At the PET-MAD-S 1.6 (machine-learned potential) level, LiAgF2 (No. 194) shows an enthalpy of formation of -2.17 eV per atom.

According to GGA-PBEsol, magnesium arsenide (Mg3As2) (No. 224) has an enthalpy of formation of -0.44 eV per atom. Experiment gives Mg3As2 (phase not stated) a formation enthalpy of -371.5 kJ/mol, or -0.7701 eV/atom (298 K).

At the MACE-MPA-0+D3(BJ) (machine-learned potential) level, BaSrZrSnO6 (Pmmm) (1 + 1 superlattice) shows an enthalpy of formation of -2.96 eV per atom.

At the DFT-LDA level, AgPb (No. 123) (1 + 1 superlattice) shows an enthalpy of formation of 0.11 eV per atom.

At the GGA-PBEsol level, a sheet of ZrSeTe (remark: doubtful: it includes the strain energy of another functional's geometry) shows an enthalpy of formation of -1.08 eV per atom.

At the rSCAN level, TaRuRhCo (No. 47) (remark: doubtful: it includes the strain energy of another functional's geometry) shows an enthalpy of formation of -0.28 eV per atom.

According to GGA-PBEsol, YScAlInN4 (No. 8) (1 + 1 superlattice) (remark: doubtful: it includes the strain energy of another functional's geometry) has an enthalpy of formation of -1.34 eV per atom.

At the PW91 level, TaCo3 (I4/mmm) (remark: doubtful: it includes the strain energy of another functional's geometry) shows an enthalpy of formation of -0.15 eV per atom.

At the GGA-PBEsol level, NaAgSe (No. 129) (1 + 1 superlattice) shows an enthalpy of formation of -0.50 eV per atom.

At the PBE+D3(BJ) level, SbAsS2I2 (No. 26) (4 + 4 superlattice) shows an enthalpy of formation of -0.45 eV per atom.

According to GGA-PBE, SnPbGeSi (No. 25) (3 + 3 superlattice) (remark: doubtful: it includes the strain energy of another functional's geometry) has an enthalpy of formation of 0.24 eV per atom.

At the PW91 level, tin(IV) selenide (SnSe2) (No. 122) (remark: doubtful: it relaxed to a cell whose proportions differ from the given one's by over 8%) shows an enthalpy of formation of -0.31 eV per atom. In the lab, SnSe2 (P-3m1) shows a formation enthalpy of -124.7 kJ/mol (298 K).

According to GGA-PBEsol, TaSnC2 (No. 186) has an enthalpy of formation of 0.53 eV per atom.

According to r²SCAN, Nb2W4IrPt (No. 6) has an enthalpy of formation of -0.14 eV per atom.

At the GGA-PBE level, TaCuS2 (No. 186) shows an enthalpy of formation of -0.77 eV per atom.

At the GGA-PBEsol level, tetragonal barium peroxide shows an enthalpy of formation of -1.96 eV per atom. Experiment gives it a formation enthalpy of -151.89 kcal/mol, or -2.1955 eV/atom (298 K).

According to optB88-vdW, a sheet of InGaSeTe (remark: doubtful: it includes the strain energy of another functional's geometry) has an enthalpy of formation of -0.35 eV per atom.

According to PET-OMat-S+D3(BJ) (machine-learned potential), a sheet of WSSe has an enthalpy of formation of -0.65 eV per atom.

According to PET-OMat-S (machine-learned potential), MnFeNi2 (No. 139) has an enthalpy of formation of -0.03 eV per atom.

According to PET-MAD-S 1.6 (machine-learned potential), Cs2PtC2 (No. 164) has an enthalpy of formation of -0.20 eV per atom.

According to RPBE, Sr2MnWO6 (No. 225) (remark: doubtful: it includes the strain energy of another functional's geometry) has an enthalpy of formation of -2.24 eV per atom.

At the rev-vdW-DF2 level, a sheet of GaSb shows an enthalpy of formation of 0.22 eV per atom.

At the MACE-MPA-0 (machine-learned potential) level, TaInSeS (Pmm2) (3 + 3 superlattice) shows an enthalpy of formation of -0.77 eV per atom.

At the DFT-LDA level, A15 Ta3Sn shows an enthalpy of formation of -0.08 eV per atom.

According to GGA-PBE, TiMoSiGe (No. 187) (2 + 2 superlattice) has an enthalpy of formation of -0.30 eV per atom.

According to WC, rhodochrosite (MnCO3) (R-3c) (remark: not the ground state; doubtful: it includes the strain energy of another functional's geometry) has an enthalpy of formation of -1.44 eV per atom. As measured, it has a formation enthalpy of -894.1 kJ/mol (298 K).

According to rSCAN, Ga2AlInN2As2 (No. 156) (1 + 1 superlattice) (remark: doubtful: it includes the strain energy of another functional's geometry) has an enthalpy of formation of -0.11 eV per atom.

At the DFT-LDA level, CrFeC2 (P-6m2) (remark: doubtful: it includes the strain energy of another functional's geometry) shows an enthalpy of formation of 0.27 eV per atom.

At the PET-OMat-S (machine-learned potential) level, LiAg2Ge (Fm-3m) shows an enthalpy of formation of -0.18 eV per atom.

According to GGA-PBEsol, TiTaW (Imma) has an enthalpy of formation of -0.01 eV per atom.

According to rev-vdW-DF2, MoReS2Se2 (No. 8) has an enthalpy of formation of -0.56 eV per atom.

According to revTPSS, Fe4Co (No. 87) (remark: doubtful: it includes the strain energy of another functional's geometry) has an enthalpy of formation of -0.04 eV per atom.